| formula | space group | case | method | remark | result |
|---|---|---|---|---|---|
| gas-phase dissociative ionization e⁻ + Zn(OMe)2 → Zn(OMe)⁺ + OCH3 + 2 e⁻ | - | - | r2SCAN-D4//ωB97X-D3(BJ) | not checked against measurements | minimum energy thermochemically required for the reaction at 0 K 11.80 eV |
| a-InGaZnO4 | - | Zn atom (bonded to 4 O; 3.74 Å from the defect) at an O vacancy holding one H (charge -1; as H on metal; the missing O was bonded to 1 Ga and 2 Zn; nearest metals Zn at 1.9 Å, Ga at 2.0 Å, Zn at 2.1 Å, Ga at 2.6 Å and Zn at 2.9 Å) | LAK on r2SCAN geometries | such values missed their lab check; a learned potential made the glass; metals trap two of the electrons, and in HSE06 such forms are almost never as stable as charge +1; includes a lasting rearrangement of the glass | ⁶⁷Zn C_Q 23.3 MHz |
| the reaction SiFI3* → SiI3* + F* on Si-terminated PtSi(011) (axes b < a < c) | - | - | harmonic transition-state theory on r2SCAN+rVV10//rev-vdW-DF2 | the same calculation in rev-vdW-DF2 missed its lab check on barriers; a pose with a barely broken bond is lower; the path may rise further; only an estimate, as no saddle converged; further bonds break past the saddle | log10 of the forward rate constant in s⁻¹ at 200 °C 11.2; log10 of the forward rate constant in s⁻¹ at 300 °C 11.4; log10 of the forward rate constant in s⁻¹ at 400 °C 11.6; log10 of the reverse reaction rate per site in s⁻¹ at unit coverages and 300 °C -3.9 |
| wurtzite AlN | P63mc | point defect Ce(Al), defect charge +1, conc. 1E20 cm-3, w/o free-carrier scattering, directional avg. | PBEsol (partly with r2SCAN force constants) + T-matrix and Boltzmann transport | the same calculation in r2SCAN missed its lab check on dopants that give free carriers | κ_lat at room temperature with the defects modeled as pure mass disorder 122 W m⁻¹ K⁻¹ |